Compound; Case; Theory; Remark; Third-intermediate free energy relative to infinitely separated reactants (non-water ligand added to the metal, bond still intact, T = 25 °C) [kJ mol⁻¹]; Gibbs free energy change at 25 °C on going from the separated reactants to transition state 4 (breaking of the Y-O bond) [kJ mol⁻¹]
wet-etch step in which H3PO4 in water breaks the Y-O bond of the Y2O3 cluster model YCl2(H2O)-OY(OH)2(H2O); 3 additional explicit waters, etchant concentration 1 mol/L, via initial coordination of the entering group to the metal; ωB97M-V/C-PCM//B3LYP-D4; "this method missed its lab check; includes the metal's uptake of water; the metal may hold too few waters; forms with a further bridge, which can be much lower, were left out"; -186.6; -193.0